{"formula": "CoNiAl2", "sg": "P4/mmm", "case": "at 16 GPa", "xc": "MEAM (force field)", "remark": "doubtful: it relaxed to a cell whose proportions differ from the given one's by over 8%", "frequency of the lowest Γ-point optical mode (negative values denote imaginary frequencies) [cm-1]": 163.8}
{"formula": "SrZrN2", "sg": "No. 166", "case": "-2.4% biaxial strain in the (0001) plane", "xc": "PET-MAD-S 1.6 (machine-learned potential)", "average volume per atom [Å3/atom]": 14.0}